First-principles data

[PBEsol] Cu₂O₃Zn (P3̄m1): volume = 9.4 Å³/atom
[PBEsol] La2YScO6 (P-6m2), -3% uniaxial strain along [0001]: volume = 19.0 Å³/atom